Computed values

Formula; Case; Functional; Remark; Result
gas-phase reaction InH2(NHtBu) → InH + tBuNH2; -; r2SCAN-D4//PBE0-D3(BJ); not checked against measurements; heat of reaction at 298 K (ΔH, negative if exothermic) 34.1 kJ/mol
the gas-phase ligand exchange AlH(CH3)2 + Si2H6 → AlH2(CH3) + CH3SiH2SiH3; -; CCSD(T)//ωB97X-D3(BJ); not checked against measurements; heat of reaction ΔH at 298 K 5.5 kJ/mol
the gas-phase protolysis MoCl5 + (CH3)3CNH2 → Mo((CH3)3CNH)Cl4 + HCl; -; PBE0-D3(BJ)//ωB97X-D3(BJ); the same calculation in ωB97M-V missed its lab check on transition metals' reaction enthalpies; heat of reaction ΔH at 298 K -35.5 kJ/mol
the gas-phase reaction Ba(OEt)2 → Ba(OH)(OEt) + C2H4; -; ωB97M-V//PBE0-D3(BJ); not checked against measurements; "heat of reaction at 298 K (ΔH, negative if exothermic) 55.5 kJ/mol; ΔG_r at 298 K and 1 bar 8 kJ/mol; ΔG_r at 500 K and 1 bar -27 kJ/mol; ΔG_r at 700 K and 1 bar -62 kJ/mol"
gas-phase reaction Al(OMe)3 + HF → AlF(OMe)2 + MeOH; -; PBE0-D3(BJ); not checked against measurements; "heat of reaction at 298 K (ΔH, negative if exothermic) -45.4 kJ/mol; entropy of reaction at 298 K and 1 bar 28 J/(mol K)"
gas-phase abstraction Cu(iPr-amd) + OH → Cu(CH3CH(CH3)NC(CH2)NCH(CH3)CH3) + H2O; iPr-amd: N,N'-diisopropylacetamidinate; PW6B95-D3(BJ)//ωB97X-D3(BJ); the same calculation in ωB97M-V missed its lab check on transition metals' reaction enthalpies; heat of reaction ΔH at 298 K -88.6 kJ/mol
gas-phase reaction CH3CH2SH + Si(OCH3)(OSiH3)3 → Si(OH)(OSiH3)3 + CH3CH2SCH3; "second reactant: a molecular model of a methoxy group; surface modeled: silica"; r2SCAN-D4//ωB97X-D3(BJ); not checked against measurements; heat of reaction ΔH at 298 K -44.7 kJ/mol
gas-phase reaction Al(CH2CHCH2)(N(CH3)2)2 → Al(CH2CHCH)(N(CH3)2) + HN(CH3)2; -; ωB97M(2)//PBE0-D3(BJ); not checked against measurements; ΔH_rxn at 298 K 162.5 kJ/mol
vapor-phase conversion of CoCl₂ and CH₃ into CoCl and CH₃Cl by an abstraction mechanism; -; r2SCAN-D4//ωB97X-D3(BJ); the same calculation in ωB97M-V missed its lab check on transition metals' reaction enthalpies; heat of reaction ΔH at 298 K 75.4 kJ/mol
the gas-phase ligand exchange MoO2Br2 + SiH(CH3)3 → MoH(O)2Br + SiBr(CH3)3; -; PW6B95-D3(BJ)//ωB97X-D3(BJ); not checked against measurements; heat of reaction ΔH at 298 K 27.3 kJ/mol
gas-phase reaction PtCl2(CO)2 → PtCl(CO)2 + Cl; -; r2SCAN+rVV10//PBE0-D3(BJ); not checked against measurements; ΔH_rxn at 298 K 328.1 kJ/mol
reaction SiBr₄(g) + SiH₄(g) → SiH₃SiBr₃(g) + HBr(g); -; PBE0-D3(BJ)//ωB97X-D3(BJ); not checked against measurements; heat of reaction ΔH at 298 K 63.8 kJ/mol
gas-phase ligand exchange Ir(Me-amd)(CO)2 + BH3 → IrH(CO)2 + BH2N(C(CH3)(NCH3))(CH3); Me-amd: N,N'-dimethylacetamidinate; ωB97M-V//ωB97X-D3(BJ); not checked against measurements; "heat of reaction ΔH at 298 K 31.4 kJ/mol; reaction free energy ΔG at 100 °C and 1 bar 16.4 kJ/mol; reaction free energy ΔG at 200 °C and 1 bar 11.6 kJ/mol; reaction free energy ΔG at 300 °C and 1 bar 6.6 kJ/mol; reaction free energy ΔG at 400 °C and 1 bar 1.6 kJ/mol"
gas-phase reaction MoOF4 + Si(OH)(OSiH3)3 → MoO(OH)F3 + SiF(OSiH3)3; "second reactant: a molecular model of a lone silanol; surface modeled: silica"; ωB97M-V//ωB97X-D3(BJ); not checked against measurements; "heat of reaction ΔH at 298 K -16.4 kJ/mol; reaction free energy ΔG at 100 °C and 1 bar -15.8 kJ/mol; reaction free energy ΔG at 200 °C and 1 bar -15.9 kJ/mol; reaction free energy ΔG at 300 °C and 1 bar -16.0 kJ/mol; reaction free energy ΔG at 400 °C and 1 bar -16.2 kJ/mol"
the gas-phase reaction WF6 + B(OH)(OSiH3)2 → W(OB(OSiH3)2)F5 + HF; "second reactant: a molecular model of boron's hydroxyl; surface modeled: silica"; r2SCAN-D4//ωB97X-D3(BJ); not checked against measurements; heat of reaction ΔH at 298 K 17.4 kJ/mol
gas-phase reaction La(NEt2)3 + H2O → La(NEt2)2(OH) + HNEt2; -; CCSD(T)//PBE0-D3(BJ); not checked against measurements; heat of reaction at 298 K (ΔH, negative if exothermic) -65.8 kJ/mol